HSE06 ΔSCF on r2SCAN+rVV10 geometries gives an O atom (in C3H6O2; bonded to C, and to Si of the surface) of reacted EtCOOH (inserted into a surface Si-Si bond) on silicon (100) surface in the 2×1 reconstruction with one chlorine atom bonded to each dimer atom (adsorption density 0.85 nm⁻²) (remark: not checked against measurements; other products may be lower) a core-level O 1s binding-energy shift (relative to O bonded to C in gaseous EtCOOH) of -0.86 eV.
HSE06 ΔSCF on r2SCAN geometries predicts that an O atom (of a hydroxyl; neighbours Ga at 2.04 Å (which has 5 O), Zn at 2.16 Å (5 O), In at 2.18 Å (6 O); H at 1.001 Å; 1.0 Å from the defect) at interstitial H (charge +1; as a hydroxyl; nearest metals Zn at 2.3 Å, Ga at 2.4 Å, Zn at 2.4 Å, In at 2.6 Å and Zn at 2.7 Å) in amorphous InGaZnO4 cooled from the melt at 3 K/ps (remark: a learned potential made the glass; without the cell's charged background, about 0.2 eV higher per unit of positive charge) has an E_B(O 1s) − ⟨E_B(O 1s, defect-free film)⟩ of 0.84 eV.
PBEsol ΔSCF on r2SCAN+rVV10 geometries gives an O atom (in ClMoO2; bonded to Mo) of the adsorbed product of the step MoO2Cl2 → MoO2Cl* + Cl* on Pd(111) (clean surface) (adsorption density 0.95 nm⁻²) (remark: not checked against measurements; the product may have lower forms) an O 1s binding energy plus the adsorbate-free surface's work function minus the 1s binding energy of O bonded to Mo in gaseous MoO2Cl2 of -3.41 eV.
PBEsol ΔSCF on HSE06 geometries gives an O atom (bonded to 2 Si at 1.59 to 1.77 Å with an angle of 157°; 3.6 Å from the defect's centre; 1.9 Å into the amorphous SiO2 from the interface) at an O dangling bond (backed by one Si) (charge -1; 2.6 Å into the amorphous SiO2 from the interface) in a stack of SiO2 on Si(001) (model 2) (remark: atoms' shifts narrowly missed their lab check; one small model of the interface) a defect-induced shift in the O 1s binding energy of the same atom of -2.01 eV, an O 1s chemical shift due to initial-state effects, relative to the same atom in the defect-free system of -1.75 eV and a final-state term of ΔE_B(O 1s) relative to the same atom in the defect-free model of -0.26 eV.
PBEsol ΔSCF on r2SCAN geometries predicts that Ag on Zn's site next to interstitial H in wurtzite ZnO in P63mc (charge 0, atom: O with 1 H at 0.98 Å and 3 Zn at 2.03 to 2.05 Å, 1.0 Å from the defect) (remark: such values missed their lab check) has an O 1s core-level shift relative to the perfect crystal of 1.50 eV.
r2SCAN ΔSCF predicts that an O atom (of a hydroxyl; neighbours In at 2.12 Å (which has 6 O), In at 2.27 Å (5 O), In at 2.31 Å (6 O); H at 1.002 Å; 1.0 Å from the defect) at interstitial H (charge +1; as a hydroxyl; nearest metals In at 2.7 Å, In at 2.7 Å, In at 2.8 Å, In at 2.8 Å and In at 2.9 Å) in amorphous mixed oxide of indium, gallium and zinc in the atomic proportions 10:1:1 (remark: a learned potential made the glass; without the cell's charged background, about 0.2 eV higher per unit of positive charge) has an E_B(O 1s) − ⟨E_B(O 1s, defect-free film)⟩ of 1.66 eV.
RPBE ΔSCF on r2SCAN+rVV10 geometries gives an O atom (bonded to C, and to Al of the surface; one of 2 alike) of intact adsorbed CO2 on bare NiAl(110) (coverage 1.08 per nm²) (remark: not checked against measurements; at best metastable, as a reacted form is lower) an O 1s binding energy plus the adsorbate-free surface's work function minus the 1s binding energy of O bonded to C in gaseous CO2 of -5.57 eV.
r2SCAN ΔSCF on HSE06 geometries predicts that an O atom (bonded to 1 Si at 1.63 Å, 1 Ga at 1.95 Å and 1 Zn at 1.98 Å; 0.2 Å into the amorphous InGaZnO4 from the interface) in a stack of amorphous InGaZnO4 with an amorphous SiO2 overlayer (remark: atoms' shifts narrowly missed their lab check; one small model of the interface) has an O 1s binding energy shift relative to the average inside the amorphous InGaZnO4 of 0.53 eV.
PBEsol ΔSCF on r2SCAN geometries predicts that an O atom (bonded to 1 Ti at 2.01 Å and 3 Zr at 2.30 to 2.48 Å; 4.0 Å from the defect's centre; 2.1 Å into the monoclinic ZrO2(010) from the electrode's outer plane) at an O vacancy (2.0 Å into the monoclinic ZrO2(010) from the electrode's outer plane) in a stack of monoclinic ZrO2(010) between TiN(001) electrodes with 5.5 more O per nm² (remark: atoms' shifts narrowly missed their lab check; one small model of the interface; includes a wider rearrangement of the stack; atoms move off their sites; the defect has rebonded away from its first site; the shift's zero is unsure by a few tenths of an eV) has an O 1s BE shift (zero at the mean line of defect-free monoclinic ZrO2(010), 3–5.5 Å from the metal) of -0.55 eV, an initial-state term of ΔE_B(O 1s) relative to the mean E_B at 3–5.5 Å from the metal in defect-free monoclinic ZrO2(010) of -0.02 eV and a final-state contribution to the O 1s core-level shift relative to the average line 3 to 5.5 Å from the metal in defect-free monoclinic ZrO2(010) of -0.53 eV.
PBEsol ΔSCF on r2SCAN geometries gives interstitial H in cubic Y2O3 in Ia-3 (charge +1, atom: O with 1 H at 0.99 Å, 4 Y at 2.36 to 2.68 Å and 1 O at 2.74 Å, 1.0 Å from the defect) (remark: such values missed their lab check; r2SCAN's shift here is within 25% of that measured for like bonds) an O 1s core-level shift relative to the perfect crystal of 2.56 eV.
r2SCAN ΔSCF predicts that an O atom (of a hydroxyl; neighbours Zn at 1.95 Å (which has 4 O), Zn at 1.95 Å (4 O), Zn at 2.35 Å (4 O); H at 0.970 Å; 0.97 Å from the defect) at interstitial H (charge +1; as a hydroxyl; nearest metals Zn at 2.3 Å, Zn at 2.4 Å, Zn at 2.5 Å, Zn at 2.8 Å and Zn at 3.2 Å) in amorphous gallium-zinc oxide (1:1 Ga:Zn) (remark: a learned potential made the glass; without the cell's charged background, about 0.2 eV higher per unit of positive charge) has an E_B(O 1s) − ⟨E_B(O 1s, defect-free film)⟩ of 1.74 eV.
r2SCAN ΔSCF on r2SCAN+rVV10 geometries predicts that an O atom (in Cl2HHfO; bonded to H and Hf, and to Hf of the surface) of the adsorbed product of the step O-HfCl3* + H2O → O-HfCl2(OH)* + HCl (earlier: HfCl4 binds at O-H and loses Cl as HCl) on (-111)-oriented monoclinic HfO2 after surface hydroxylation (2.3 × 10¹⁴ terminal and 2.3 × 10¹⁴ bridging OH groups/cm²) (adsorption density 0.76 nm⁻²) (remark: not checked against measurements; the product may have lower forms) has an E_B(O 1s) − E_B(O 1s of O bonded to 2 H in gas-phase H2O) of -3.00 eV, an initial-state O 1s chemical shift referenced to O bonded to 2 H atoms in the free H2O molecule of 0.30 eV and a final-state component ΔE_final of the O 1s shift from O bonded to 2 H in H2O gas of -3.30 eV.
r2SCAN ΔSCF gives an O atom (neighbours Ga at 1.81 Å (which has 4 O), Zn at 1.94 Å (4 O), Ga at 1.98 Å (4 O); 2.94 Å from the defect) at an O vacancy (charge 0; the missing O was bonded to 1 In, 1 Ga and 2 Zn; nearest metals Ga at 1.6 Å, Zn at 1.7 Å, In at 2.4 Å, Zn at 2.6 Å and Zn at 3.3 Å) in amorphous In-Ga-Zn oxide (In:Ga:Zn = 1:1:4) (remark: not checked against measurements; a learned potential made the glass) an E_B(O 1s) − ⟨E_B(O 1s, defect-free film)⟩ of -0.33 eV.
HSE06 ΔSCF on r2SCAN geometries gives Sn on Si's site next to interstitial F in alpha-quartz SiO2 in P3221 (charge -1, atom: O with 1 Si at 1.59 Å and 1 Sn at 1.96 Å, 2.0 Å from the defect) (remark: such values missed their lab check) an O 1s core-level shift relative to the perfect crystal of -2.21 eV.
r2SCAN ΔSCF on HSE06 geometries gives an O atom (bonded to 2 Si at 1.59 to 1.63 Å with an angle of 132°; 4.3 Å from the defect's centre; 0.9 Å into the amorphous SiO2 from the interface) at an O vacancy (charge -1; spin moment 1 μB; 2.7 Å into the amorphous SiO2 from the interface) in a stack of SiO2 on Si3N4 (remark: atoms' shifts narrowly missed their lab check; one small model of the interface; the mean of any spin-split line) a defect-induced shift in the O 1s binding energy of the same atom of -0.78 eV.
r2SCAN ΔSCF gives an O atom (of a hydroxyl; neighbours In at 2.11 Å (which has 6 O), In at 2.24 Å (5 O); H at 0.976 Å; 0.98 Å from the defect) at interstitial H (charge -1; as a hydroxyl; nearest metals In at 2.6 Å, In at 2.7 Å, Ga at 2.9 Å, Ga at 3.0 Å and Ga at 3.2 Å) in amorphous In-Ga oxide (In:Ga = 1:2) (remark: a learned potential made the glass; metals trap two of the electrons, and in HSE06 such forms are almost never as stable as charge +1; includes a lasting rearrangement of the glass; without the cell's charged background, about 0.2 eV higher per unit of positive charge) an E_B(O 1s) − ⟨E_B(O 1s, defect-free film)⟩ of 0.40 eV.
HSE06 ΔSCF on r2SCAN+rVV10 geometries predicts that an O atom (bonded to H and C, and to Mg of the surface; donating an H bond to O) of intact adsorbed EtOH on clean (100)-oriented MgO surface (adsorption density 0.71 nm⁻²) (remark: not checked against measurements) has a core-level O 1s binding-energy shift (relative to O bonded to H and C in gaseous EtOH) of -1.47 eV.
LAK ΔSCF on r2SCAN geometries gives an O atom (neighbours Ga at 1.80 Å (which has 4 O), Zn at 1.91 Å (4 O), In at 2.19 Å (5 O); 2.47 Å from the defect) at interstitial H (charge -1; as H on metal; nearest metals In at 1.8 Å, Zn at 2.0 Å, In at 2.8 Å, In at 2.9 Å and Ga at 2.9 Å) in amorphous mixed oxide of indium, gallium and zinc in the atomic proportions 2:1:1 (remark: not checked against measurements; a learned potential made the glass; usually not the lowest form at this charge; without the cell's charged background, about 0.2 eV higher per unit of positive charge) an E_B(O 1s) − ⟨E_B(O 1s, defect-free film)⟩ of -0.42 eV.
LAK ΔSCF on r2SCAN geometries gives an O atom (of a hydroxyl; neighbours Ga at 2.06 Å (which has 5 O), Zn at 2.09 Å (5 O), Zn at 2.10 Å (4 O); H at 0.992 Å; 0.99 Å from the defect) at interstitial H (charge -1; as a hydroxyl; nearest metals Zn at 2.5 Å, Ga at 2.5 Å, In at 2.8 Å, Zn at 2.8 Å and In at 3.0 Å) in amorphous mixed oxide of indium, gallium and zinc in the atomic proportions 2:2:1 (remark: a learned potential made the glass; metals trap two of the electrons, and in HSE06 such forms are almost never as stable as charge +1; without the cell's charged background, about 0.2 eV higher per unit of positive charge) an E_B(O 1s) − ⟨E_B(O 1s, defect-free film)⟩ of 1.05 eV.
HSE06 ΔSCF on r2SCAN geometries predicts that an O atom (neighbours Zn at 1.94 Å (which has 5 O), In at 2.12 Å (5 O), In at 2.31 Å (6 O), In at 2.33 Å (6 O)) in amorphous mixed oxide of indium, gallium and zinc in the atomic proportions 3:1:2 (pristine, quenched model 1) (remark: not checked against measurements; a learned potential made the glass) has an E_B(O 1s) − ⟨E_B(O 1s, defect-free film)⟩ of 0.21 eV.
PBEsol ΔSCF on r2SCAN+rVV10 geometries gives an O atom (bonded to C and Si, and to Ru of the surface) of intact adsorbed SiMe3(OMe) on clean (110)-oriented RuAl surface (adsorption density 1.00 nm⁻²) (remark: not checked against measurements; at best metastable, as a reacted form is lower) a core-level O 1s binding-energy shift (relative to O bonded to C and Si in gaseous SiMe3(OMe), after adding the adsorbate-free surface's work function) of -0.16 eV.
r2SCAN ΔSCF gives Sn on La's site in hexagonal La2O3 in P-3m1 (charge -1, atom: O with 1 Sn at 2.19 Å and 3 La at 2.39 Å, 2.2 Å from the defect) (remark: such values missed their lab check) an O 1s binding energy shift with respect to the corresponding site in the pristine bulk of 0.07 eV, an O 1s core-level shift with respect to the site-averaged pristine bulk value of 0.20 eV, an O 1s BE shift due to initial-state effects, relative to the same lattice site in the pristine bulk of 0.07 eV and a final-state term of the O 1s CLS (referenced to the equivalent site in the defect-free bulk) of 0.00 eV.
PBEsol ΔSCF on r2SCAN geometries predicts that an O atom (bonded to 4 Hf at 2.13 to 2.37 Å; 2.0 Å from the defect's centre; 4.5 Å into the monoclinic HfO2(010) from the electrode's outer plane) at an O vacancy (4.4 Å into the monoclinic HfO2(010) from the electrode's outer plane) in a stack of monoclinic HfO2(010) between TiN(001) electrodes with 7.5 more O per nm² (remark: atoms' shifts narrowly missed their lab check; one small model of the interface; the shift's zero is unsure by a few tenths of an eV) has an O 1s BE shift (zero at the mean line of defect-free monoclinic HfO2(010), 3–5.5 Å from the metal) of 0.76 eV, an initial-state term of ΔE_B(O 1s) relative to the mean E_B at 3–5.5 Å from the metal in defect-free monoclinic HfO2(010) of 0.87 eV and a final-state contribution to the O 1s core-level shift relative to the average line 3 to 5.5 Å from the metal in defect-free monoclinic HfO2(010) of -0.11 eV.
PBEsol ΔSCF on HSE06 geometries gives an O atom (bonded to 1 Ga at 1.85 Å and 2 Zn at 1.90 to 1.95 Å; 4.6 Å from the defect's centre; 1.7 Å into the amorphous InGaZnO4 from the interface) at an O vacancy with added N (charge -1; 2.5 Å into the amorphous InGaZnO4 from the interface) in a stack of amorphous InGaZnO4 with an amorphous Al2O3 overlayer (remark: atoms' shifts narrowly missed their lab check; one small model of the interface; includes a wider rearrangement of the stack) an O 1s core-electron binding energy shift (ΔCEBE), zeroed at the interior average of the amorphous InGaZnO4 film without the defect of -0.65 eV, an initial-state O 1s CLS vs. the mean line of the defect-free a-InGaZnO4 interior of -0.88 eV and a final-state contribution to the O 1s core-level shift relative to the mean line inside defect-free amorphous InGaZnO4 of 0.23 eV.
LAK ΔSCF on r2SCAN geometries predicts that an O atom (neighbours Ga at 1.86 Å (which has 4 O), Zn at 2.03 Å (3 O), In at 2.15 Å (6 O), Zn at 2.45 Å (5 O); 3.5 Å from the defect) at an O vacancy holding one H (charge -1; as H on metal; the missing O was bonded to 2 In and 2 Zn; nearest metals Zn at 1.8 Å, In at 2.0 Å, Zn at 2.3 Å, In at 2.7 Å and In at 3.7 Å) in amorphous In-Ga-Zn oxide (In:Ga:Zn = 5:1:6) (remark: not checked against measurements; a learned potential made the glass; it may ionize in a larger cell; metals trap two of the electrons, and in HSE06 such forms are almost never as stable as charge +1; without the cell's charged background, about 0.2 eV higher per unit of positive charge) has an E_B(O 1s) − ⟨E_B(O 1s, defect-free film)⟩ of -0.47 eV.
r2SCAN ΔSCF gives N on O's site next to Si on In's site in bixbyite In2O3 in Ia-3 (charge 0, on the In site with 6 O at 2.13 to 2.23 Å, atom: O with 1 Si at 1.72 Å and 3 In at 2.39 to 2.47 Å, 1.7 Å from the defect) (remark: such values missed their lab check) an O 1s core-level shift relative to the perfect crystal of 0.36 eV, an initial-state O 1s binding-energy shift with respect to the pristine crystal of 0.12 eV and a ΔE_B(O 1s) due to final-state effects (vs. the pristine host) of 0.24 eV.
HSE06 ΔSCF on r2SCAN geometries predicts that the H-H pair (H_i–H_i) in monoclinic zirconia in P2_1/c, monoclinic (charge 0, atom: O with 3 Zr at 2.04 to 2.19 Å, 1.9 Å from the defect) (remark: such values missed their lab check) has an O 1s binding energy shift with respect to the corresponding site in the pristine bulk of -0.13 eV and an O 1s core-level shift with respect to the site-averaged pristine bulk value of -0.38 eV.
PBEsol ΔSCF on r2SCAN+rVV10 geometries predicts that an O atom (bonded to H and O; donating an H bond to O) of intact adsorbed H2O2 on Mo(110), with half a layer of O in threefold hollows (2×1) (coverage 0.89 per nm²) (remark: not checked against measurements; at best metastable, as a reacted form is lower) has an O 1s CLS (ref. O bonded to H and O in gaseous H2O2, work function of the adsorbate-free surface added) of -3.15 eV.
r2SCAN ΔSCF predicts that an O atom (neighbours Ga at 1.82 Å (which has 4 O), Ga at 1.87 Å (4 O), Zn at 2.05 Å (4 O); 3.23 Å from the defect) at an O vacancy holding one H (charge +1; as H on metal; the missing O was bonded to 1 In and 2 Ga; nearest metals Ga at 1.8 Å, In at 2.3 Å, Ga at 2.7 Å, In at 3.6 Å and In at 3.6 Å) in amorphous In-Ga-Zn oxide (In:Ga:Zn = 4:1:1) (remark: not checked against measurements; a learned potential made the glass; without the cell's charged background, about 0.2 eV higher per unit of positive charge) has an E_B(O 1s) − ⟨E_B(O 1s, defect-free film)⟩ of 0.79 eV.
r2SCAN ΔSCF on r2SCAN+rVV10 geometries gives an O atom (in O3Ru; bonded to Ru, and to Ir of the surface; one of 2 alike) of reacted RuO4 (split into O3Ru (on Ir) and O (on Ir)) on bare Ir(111) (coverage 0.98 per nm²) (remark: not checked against measurements; other products may be lower) an O 1s binding energy plus the adsorbate-free surface's work function minus the 1s binding energy of O bonded to Ru in gaseous RuO4 of -4.11 eV, an O 1s XPS shift due to initial-state effects, relative to Ru-bound O in RuO4 vapor, after adding the work function of the surface without adsorbate of -0.69 eV and a core-hole screening part of the O 1s CLS relative to O bonded to Ru in an isolated RuO4 molecule, with the pre-adsorption surface work function added to the binding energy of -3.42 eV.
r2SCAN ΔSCF gives an O atom (neighbours Ga at 1.84 Å (which has 4 O), Ga at 1.85 Å (4 O), In at 2.10 Å (6 O)) in amorphous indium-gallium oxide (1:1 In:Ga) (pristine, quenched model 4) (remark: not checked against measurements; a learned potential made the glass) an E_B(O 1s) − ⟨E_B(O 1s, defect-free film)⟩ of 0.25 eV.
r2SCAN ΔSCF predicts that the N-vacancy pair (N_O–V_O) in ordered Hf0.5Zr0.5O2 in Pc, monoclinic (polar orthorhombic phase, Hf and Zr in alternate (001) planes, charge -1, on the O site with 2 Hf at 2.12 to 2.24 Å and 2 Zr at 2.15 to 2.26 Å and the O site with 2 Hf at 2.13 to 2.25 Å and 2 Zr at 2.13 to 2.26 Å, atom: O with 2 Zr at 2.10 to 2.15 Å and 1 Hf at 2.12 Å, 4.3 Å from the defect) (remark: such values missed their lab check) has an O 1s binding energy shift with respect to the corresponding site in the pristine bulk of -0.30 eV, an O 1s core-level shift with respect to the site-averaged pristine bulk value of -0.52 eV, an O 1s BE shift due to initial-state effects, relative to the same lattice site in the pristine bulk of -0.27 eV and a final-state term of the O 1s CLS (referenced to the equivalent site in the defect-free bulk) of -0.03 eV.